{"compound": "rhombohedral Si5CGe4", "space_group": "R3m", "system": "substitutional vanadium on the silicon site (site 2 of 5), 1/15 substitution", "method": "GGA-PBEsol", "substitutional energy [eV]": 2.61}